PET-OMAD-S (machine-learned potential) gives stannite BeCu2SnSe4 an E_f of -0.38 eV atom⁻¹.

DFT (r2SCAN) gives Rb2K2BeP2 (R-3m) an E_f of -0.50 eV atom⁻¹.

DFT (LDA) predicts that K2Cd2SPo2 (C2/m) has an E_f of -0.70 eV atom⁻¹.

rVV10 gives Sc4SSe3Te2 (R3m) an E_f of -1.52 eV atom⁻¹.